compound & system & functional & remark & result \\
\hline
hydroxylated m-HfO2(-111) with 2.3 terminal and 2.3 bridging OH groups per nm² & band of the antisymmetric Hf-O stretch of O bonded to three Hf and Mo (mixed with the Hf-O stretch of OH bonded to two Hf; the higher in wavenumber of 2 such; one mode per cell) at the reacting site after the step O-H* + MoF6 → O-MoF5* + HF, 1.3 nm² cell & rev-vdW-DF2 & other bonds also changed, which the equation doesn't show; the product may have lower forms & mean bond length ⟨r⟩ of the stretching bonds 2.233 Å \\
gaseous Ir(acac)(chd) & name: (acetylacetonato)(1,3-cyclohexadiene)iridium & G0W0@ωB97X-D3(BJ)//ωB97X-D3(BJ) & not checked against measurements & binding energy of occupied level 7, counted from the highest, with levels of like energy grouped 11.4 eV; binding energy of occupied level 8, counted from the highest, with levels of like energy grouped 12.0 eV; binding energy of occupied level 9, counted from the highest, with levels of like energy grouped 12.5 eV; binding energy of occupied level 10, counted from the highest, with levels of like energy grouped 12.5 eV; binding energy of occupied level 11, counted from the highest, with levels of like energy grouped 13.1 eV; binding energy of occupied level 12, counted from the highest, with levels of like energy grouped 13.7 eV \\